First-principles data

1. TaRh2 (Cmcm, no. 63): r²SCAN+D3(BJ)-ATM+SOC density of states within about 0.2 eV of the Fermi level 0.619 states/eV per atom
2. RhNi3Al4 (P4/mmm, no. 123), (110) surface, 8.2 Å film: HSEsol density of states within about 0.2 eV of the Fermi level 0.339 states/eV per atom
3. Nb4Sn3 (I4/mmm, no. 139), (101) surface, 10.6 Å film: PBEsol density of states within about 0.2 eV of the Fermi level 0.757 states/eV per atom
4. NbWMo, (110) thin film, about 8 Å thick ({10-10} on the underlying hexagonal axes): MS-PBEl density of states within about 0.2 eV of the Fermi level 0.860 states/eV per atom
5. RuRhCo (I4mm, no. 107): WC density of states within about 0.2 eV of the Fermi level 1.275 states/eV per atom, mean Fermi velocity 3.749 10⁵ m/s, spin polarisation near the Fermi level -2.45 %, largest spin moment on one atom 0.786 μB
6. Y4SeS2 (R-3m, no. 166), (10-11) surface, 10.0 Å film: r²SCAN+D3(BJ) density of states within about 0.2 eV of the Fermi level 0.635 states/eV per atom
7. hexagonal dichromium nitride, (10-10) surface, 4.1 Å film: PBEsol density of states within about 0.2 eV of the Fermi level 1.377 states/eV per atom
8. Zr6CO2, (10-10) film, about 15 Å thick (on the ordered crystal's own axes), with S for the outermost O: r²SCAN density of states within about 0.2 eV of the Fermi level 0.847 states/eV per atom
9. NiAl2 (C2/m), (100) surface, 6.4 Å film: PBEsol (remark: doubtful) density of states within about 0.2 eV of the Fermi level 0.486 states/eV per atom
10. Al2C (P-3m1, no. 164), (11-20) surface, 4.6 Å film: PBEsol density of states within about 0.2 eV of the Fermi level 0.431 states/eV per atom
11. RhPt3 (R-3m, no. 166): PBEsol density of states within about 0.2 eV of the Fermi level 1.782 states/eV per atom, mean Fermi velocity 3.709 10⁵ m/s
12. CaPtAs (P-6m2): r²SCAN density of states within about 0.2 eV of the Fermi level 0.435 states/eV per atom, mean Fermi velocity 6.402 10⁵ m/s
13. CaNiAl, (010) thin film, about 8 Å thick (on the ordered crystal's own axes), with Pd for the outermost Ni: r²SCAN density of states within about 0.2 eV of the Fermi level 0.378 states/eV per atom
14. IrZn2Ge (P63/mmc), (0001) surface, 16.4 Å film: r²SCAN density of states within about 0.2 eV of the Fermi level 0.186 states/eV per atom
15. TaSi (P213), (001) surface, 5.0 Å film: r²SCAN density of states within about 0.2 eV of the Fermi level 0.609 states/eV per atom
16. HfAu2Zn, (110) thin film, about 9 Å thick, with Sc for the outermost Hf: r²SCAN (remark: doubtful) density of states within about 0.2 eV of the Fermi level 0.553 states/eV per atom
17. CaNi2Ga2 (P4/nmm, no. 129), (100) surface, 8.2 Å film: HISS density of states within about 0.2 eV of the Fermi level 0.429 states/eV per atom
18. Ga5Ge (Cmmm, no. 65), (100) surface, 11.7 Å film: PBEsol (remark: doubtful) density of states within about 0.2 eV of the Fermi level 0.424 states/eV per atom
19. HfTi2Sb (Cmcm, no. 63), (001) surface, 5.9 Å film: r²SCAN density of states within about 0.2 eV of the Fermi level 1.351 states/eV per atom
20. Ti2FeAl3 (P63/mmc, no. 194), (10-10) surface, 4.4 Å film: HSE06 density of states within about 0.2 eV of the Fermi level 0.299 states/eV per atom, spin polarisation near the Fermi level 12.05 %, largest spin moment on one atom 2.499 μB
21. CoNi2Al2, (001) film, about 7 Å thick (on the ordered crystal's own axes), with Pt for the outermost Ni: HSE12s density of states within about 0.2 eV of the Fermi level 0.229 states/eV per atom
22. SrPdNiGa5 (Imm2, no. 44), (010) surface, 17.8 Å film: HSE06 density of states within about 0.2 eV of the Fermi level 0.317 states/eV per atom
23. Ni2CuIn2 (P-3m1), (10-10) surface, 7.1 Å film: N12 (remark: doubtful) density of states within about 0.2 eV of the Fermi level 0.529 states/eV per atom
24. RhAl2 (P-62m, no. 189), (10-10) surface, 6.1 Å film: r²SCAN density of states within about 0.2 eV of the Fermi level 0.419 states/eV per atom
25. Ca2GaSi (Amm2, no. 38), (010) surface, 6.6 Å film: PBEsol density of states within about 0.2 eV of the Fermi level 0.658 states/eV per atom
26. CaLa2Te3 (P-3m1, no. 164), (10-10) surface, 15.5 Å film: HSE06 density of states within about 0.2 eV of the Fermi level 0.432 states/eV per atom
27. NbAu2Zn3 (P4/mmm), (101) surface, 11.1 Å film: HISS density of states within about 0.2 eV of the Fermi level 0.374 states/eV per atom
28. NiZn2Al6 (P-62m), (10-10) surface, 11.9 Å film: r²SCAN density of states within about 0.2 eV of the Fermi level 0.321 states/eV per atom
29. GdCuCd (P-62m, no. 189), (10-10) surface, 6.4 Å film: HSE06 density of states within about 0.2 eV of the Fermi level 0.627 states/eV per atom, spin polarisation near the Fermi level 34.85 %, largest spin moment on one atom 7.464 μB
30. Sn6AsTe3S2 (C2/m), (010) surface, 6.4 Å film: PBEsol density of states within about 0.2 eV of the Fermi level 0.273 states/eV per atom
31. Ni6In2N (Fm-3m, no. 225), (111) surface, 13.0 Å film: PBEsol density of states within about 0.2 eV of the Fermi level 0.756 states/eV per atom
32. CaCuAl (Pnma, no. 62), (100) surface, 10.5 Å film: PBEsol density of states within about 0.2 eV of the Fermi level 0.513 states/eV per atom